Computed values

## CdO, thin (10$\bar{1}$0)-oriented layer, film thickness ~12 Å
r²SCAN results
CBM depth below vacuum: 5.24 eV

## ScTeCl, silicon replacing scandium in a sheet, in-plane strain ε$_{xx}$ = ε$_{yy}$ = +1%, 8.33% Si
HSE results
remark: doubtful
CBM depth below vacuum: 3.57 eV

## Pb5S4Se (space group R-3m), (11-20) surface, 4.2 Å film
LDA results
CBM depth below vacuum: 3.26 eV

## (11$\bar{2}$0)-oriented MgAl$_2$N$_2$ surface (space group R$\bar{3}$m), slab thickness = 7.6 Å
GGA-PBE results
CBM depth below vacuum: 3.40 eV

## SnGeSeTe (space group P4mm), (110) surface, 11.8 Å film
HSE06@PBE results
CBM depth below vacuum: 3.56 eV

## (100)-oriented In$_2$Ga$_3$PAs$_4$ surface (space group I$\bar{4}$m2), slab thickness = 6.1 Å
GGA-PBEsol results
CBM depth below vacuum: 4.76 eV

## (11$\bar{2}$0)-oriented In$_4$NP$_2$As surface (space group R3m), slab thickness = 4.1 Å
LDA results
CBM depth below vacuum: 3.84 eV

## (11$\bar{2}$0)-oriented Pb$_5$S$_2$Se$_2$Te surface (space group R$\bar{3}$m), slab thickness = 4.3 Å
HSE03 results
CBM depth below vacuum: 3.14 eV

## (100)-oriented R-Nb$_2$O$_5$ surface, slab thickness = 12.9 Å
LDA results
CBM depth below vacuum: 4.72 eV
measured: Nb2O5 (phase not stated): electron affinity 4.25 eV

## rhombohedral MoS$_2$, two-dimensional (2D) nanosheet, thickness 1 layer
HSE results
CBM depth below vacuum: 3.93 eV
measured: MoS2 (P63/mmc): electron affinity 4 eV

## (010)-oriented Ga$_2$AlAs$_3$ surface (space group Imm2), slab thickness = 18.1 Å
HSE06@PBE results
CBM depth below vacuum: 3.92 eV

## Al5InTeSe3S2, sheet
HSE06@PBE results
remark: doubtful
CBM depth below vacuum: 3.56 eV